DFT results

| compound | space group | method | volume per atom [Å3/atom] |
|---|---|---|---|
| LiY2NCl2 | P63/mmc | DFT-PBEsol | 17.5 |
| K6Hf2ZrTe6Cl3 | P-31m | r²SCAN+rVV10 | 30.4 |
| In7Se2S7 | P3m1 | r²SCAN+rVV10 | 24.5 |
| CdAu2SnS4 | Pmma | DFT-r2SCAN | 23.9 |
| Li2Rh | P63/mmc | DFT-r2SCAN | 14.5 |
| Pt2GeO6 | Pnnm | DFT-r2SCAN | 10.3 |
| Si8C8H3 | P63 | DFT-r2SCAN | 10.4 |
| TlScSe2 | P63/mmc | DFT-HSE06 | 26.2 |